Simulation summary

formula & symmetry & system & functional & enthalpy of formation [eV/atom] & experiment \\
\hline
TiNb2C3 & C2/m & - & r²SCAN & -0.78 & - \\
(Hf0.75Zr0.25)2CuSb3 & P-4m2 & random solid solution & r²SCAN & -0.43 & - \\
Ta5Ge0.75Ga2.25 & I4/mcm & random solid solution & r²SCAN & -0.35 & - \\
TiS3 & P21/m & - & r²SCAN+rVV10 & -1.16 & - \\
Ag3PSe4 & Pmn2_1 & - & r²SCAN & -0.16 & - \\
wurtzite InP & P63mc & - & r²SCAN+rVV10 & -0.35 & InP (F-43m): formation enthalpy = -88.7 kJ/mol, or -0.46 eV/atom (298 K) \\
ZrNiAl-type HfRuP & - & - & r²SCAN & -1.14 & - \\
L12 Fe3Ga & Pm-3m & - & r²SCAN & -0.13 & - \\
C4H6Ag2Mo4N6O13 & P-1 & - & r²SCAN+rVV10 & -1.01 & - \\
MgCd3S4 & P-43m & - & r²SCAN+rVV10 & -1.00 & - \\
Sc2Ge0.7Si1.3O7 & C2/m & random solid solution & r²SCAN & -3.20 & - \\
RhBO3 & R-3c & - & r²SCAN & -1.76 & - \\